We ran MACE-MPA-0 (machine-learned potential) on Mo3 N4 Ti1 [#187] and found that its mean atomic volume is 9.9 Å³ per atom.
When B20 CoGe [P213] (at 4 GPa) is calculated with LDA, the mean atomic volume is 11.5 Å³ per atom.
When ordered HgSe$_{0.5}$Te$_{0.5}$ [#156] is calculated with PBEsol, the mean atomic volume is 31.7 Å³ per atom.
We ran PBE on Cl11 Co1 Na1 Zr2 [#12] and found that its mean atomic volume is 26.3 Å³ per atom.